According to DFT (r2SCAN), La3S3Cl (space group No. 161) has a formation energy of -2.40 eV/atom.
At the DFT (PBE) level, HfTa2VO6 (hafnium tantalum vanadium oxide) (space group No. 1) (ISPIN = 1) shows a formation energy of -2.61 eV/atom.